Simulation summary

* AlCu2GaO4 [No. 10], superlattice period 1 + 1: PBEsol (remark: doubtful) hole effective mass m_h* harmonically averaged over directions 1.099 m_0
* BPd2 [No. 58]: r2SCAN bulk modulus B 186 GPa
* Ni2Si2Zr [No. 139]: PBEsol ΔH_f -0.90 eV atom⁻¹
* CoMoPt2 [No. 63]: PBEsol net spin moment 0.18 Bohr magnetons per atom
* BaPbS6Ti2 [No. 123], superlattice period 2 + 2: r2SCAN D(E) averaged from about 0.4 eV below to about 0.4 eV above E_F 0.223 states/eV per atom
* Nb2S3 [P21/m]: HSE06 (remark: doubtful: the cell's symmetry or starting geometry may have kept it from a lower structure) D(E) averaged from about 0.4 eV below to about 0.4 eV above E_F 0.333 states/eV per atom
* Au2Bi2CaSr [No. 156], superlattice period 1 + 1: WC calculated electronic band gap 0.00 eV
* BaH2Mg2P2Sr [No. 156], superlattice period 2 + 2: LDA hole effective mass m_h* harmonically averaged over directions 0.543 m_0